Simulation summary

At the r2SCAN+rVV10 level, Sr2OTe (Cmcm) shows an enthalpy of formation of -2.44 eV atom⁻¹.

According to r2SCAN shifted to the HSE06 gap, Gd(BF₄)₃ (P6₃/m) has a direct-transition absorption onset at α = 1 × 10⁴ cm⁻¹ of 9.00 eV, a theoretical offset of the absorption onset above the band gap of 0.06 eV, a direct-transition absorption onset at α = 10 × 10⁴ cm⁻¹ of 12.12 eV, a direct absorption coefficient at 589 nm of 0.00 per μm and a maximum theoretical PV efficiency for a 0.5-micrometer-thick absorber (direct absorption only) of 0.0 %.

At the r2SCAN+U level, Th₄UO₁₀ (R3̄m) shows a net magnetization of 0.13 μ_B/atom.

According to r2SCAN meta-GGA, Ba₃AgRu₂O₉ (P3̄m1) has a d ln M/d ln V of -0.33 and a hydrostatic bulk modulus of 111 GPa.